With r2SCANh, we obtain for TlBi3Si6O18 (P3) (treated as non-magnetic) a calculated Eg of 3.0 eV.